First-principles data

DFT-HSE06 predicts that Zn4TeSe2S [I-42m] has a calculated energy band gap of 2.41 eV. Meep, on r2SCAN gives Ca2Ru3Ir2B4 [Fmmm] a WGP ER (λ = 365 nm) of 24.8 dB and a WGP transmittance at 365 nm of 66 %. DFT-r2SCAN predicts that Y5AuTe4(001) surface [I4/m] has an E_vac − E_F of 3.18 eV. HISS gives GaGeS3 [P-31m] a calculated E_g (HISS) of 2.34 eV and a calculated E_g^dir − E_g (HISS) of 0.69 eV.